| compound | space group | functional | result |
|---|---|---|---|
| Cu3 F3 Mo1 O3 | #146 | r2SCAN meta-GGA | mean Bader charge (Cu) 0.91 e; mean Bader charge (Mo) 2.69 e; mean Bader charge (O) -1.06 e; mean Bader charge (F) -0.74 e |
| Cs1 O4 Pu1 | #14 | r2SCAN+U | mean Bader charge (Cs) 0.91 e; mean Bader charge (Pu) 2.79 e; mean Bader charge (O) -0.93 e |
| Sc2MgAg | P4/mmm | r2SCAN meta-GGA | mean Bader charge (Sc) 1.27 e; mean Bader charge (Mg) -0.43 e; mean Bader charge (Ag) -2.12 e |
| Zr5CuZn4 | P4/mmm | r2SCAN meta-GGA | mean Bader charge (Zr) 1.12 e; mean Bader charge (Cu) -1.21 e; mean Bader charge (Zn) -1.10 e |
| Al1 Tb1 | #57 | r2SCAN meta-GGA | mean Bader charge (Tb) 1.16 e; mean Bader charge (Al) -1.16 e |
| Na4ScPa3Te8 | R-3m | r2SCAN+rVV10 | mean Bader charge (Na) 0.85 e; mean Bader charge (Sc) 1.67 e; mean Bader charge (Pa) 1.71 e; mean Bader charge (Te) -1.28 e |
| Mn2CoIn | Imm2 | r2SCAN meta-GGA | mean Bader charge (Mn) 0.31 e; mean Bader charge (Co) -0.41 e; mean Bader charge (In) -0.21 e |
| wolframite-type indium orthovanadate | - | r2SCAN meta-GGA | mean Bader charge (In) 2.04 e; mean Bader charge (V) 2.38 e; mean Bader charge (O) -1.11 e |
| Ni2PdCu9 | P4/mmm | r2SCAN meta-GGA | mean Bader charge (Ni) -0.07 e; mean Bader charge (Pd) -0.40 e; mean Bader charge (Cu) 0.06 e |
| La8 Si1 Zn2 | #12 | r2SCAN meta-GGA | mean Bader charge (La) 0.67 e; mean Bader charge (Zn) -1.65 e; mean Bader charge (Si) -2.04 e |
| Fe15Ir | Pm-3m | r2SCAN meta-GGA | mean Bader charge (Fe) 0.08 e; mean Bader charge (Ir) -1.24 e |
| Ir1 S2 Y3 | #139 | r2SCAN meta-GGA | mean Bader charge (Y) 1.78 e; mean Bader charge (Ir) -2.22 e; mean Bader charge (S) -1.56 e |
| Ge1 Y1 | #141 | r2SCAN meta-GGA | mean Bader charge (Y) 1.54 e; mean Bader charge (Ge) -1.54 e |
| La4 Ni3 Pd1 | #25 | r2SCAN meta-GGA | mean Bader charge (La) 1.20 e; mean Bader charge (Ni) -1.14 e; mean Bader charge (Pd) -1.37 e |
| I6 K1 Rb3 Tl2 | #12 | r2SCAN+rVV10 | mean Bader charge (Rb) 0.82 e; mean Bader charge (K) 0.83 e; mean Bader charge (Tl) 0.60 e; mean Bader charge (I) -0.75 e |
| Sr3Ag3Zn2 | Cmcm | r2SCAN meta-GGA | mean Bader charge (Sr) 1.31 e; mean Bader charge (Ag) -1.04 e; mean Bader charge (Zn) -0.40 e |